Simulation summary

r²SCAN run on scandium rhodium phosphide (ScRhP) (No. 11) finished: colour CIELAB (L*) = 74, colour CIELAB (a*) = -2, colour CIELAB (b*) = -1, colour CIELAB (C*) = 2
r²SCAN run on Ni6RhIr intermetallic (No. 187) finished: colour CIELAB (L*) = 86, colour CIELAB (a*) = 0.00, colour CIELAB (b*) = 1, colour CIELAB (C*) = 1
r²SCAN run on Sr2Pd3Ga2 intermetallic (No. 12) finished: colour CIELAB (L*) = 75, colour CIELAB (a*) = 4, colour CIELAB (b*) = 9, colour CIELAB (C*) = 10
r²SCAN run on Sr2Zn3In intermetallic (No. 69) finished: colour CIELAB (L*) = 84, colour CIELAB (a*) = -2, colour CIELAB (b*) = 28, colour CIELAB (C*) = 28
r²SCAN+rVV10 run on BaAl intermetallic (No. 194) finished: colour CIELAB (L*) = 73, colour CIELAB (a*) = -2, colour CIELAB (b*) = 5, colour CIELAB (C*) = 6
r²SCAN run on B2 AuEr finished: colour CIELAB (L*) = 72, colour CIELAB (a*) = 12, colour CIELAB (b*) = 13, colour CIELAB (C*) = 18
r²SCAN run on Zr2PdAl3 intermetallic (No. 194) finished: colour CIELAB (L*) = 78, colour CIELAB (a*) = -1, colour CIELAB (b*) = 5, colour CIELAB (C*) = 6
r²SCAN run on TiV2C2 (R-3m) finished: colour CIELAB (L*) = 77, colour CIELAB (a*) = 2, colour CIELAB (b*) = -2, colour CIELAB (C*) = 3
r²SCAN run on gold bismuth antimonide (Au4BiSb) (No. 216) finished: colour CIELAB (L*) = 78, colour CIELAB (a*) = -2, colour CIELAB (b*) = -5, colour CIELAB (C*) = 5
r²SCAN run on Ti4MoRu3 intermetallic (No. 123) finished: colour CIELAB (L*) = 81, colour CIELAB (a*) = 0.00, colour CIELAB (b*) = 2, colour CIELAB (C*) = 3
r²SCAN run on titanium aluminum nitride (Ti3AlN) (No. 12) finished: colour CIELAB (L*) = 77, colour CIELAB (a*) = 0.00, colour CIELAB (b*) = 2, colour CIELAB (C*) = 2
r²SCAN run on NiAl14 intermetallic (No. 136) finished: colour CIELAB (L*) = 95, colour CIELAB (a*) = 0.00, colour CIELAB (b*) = 1, colour CIELAB (C*) = 1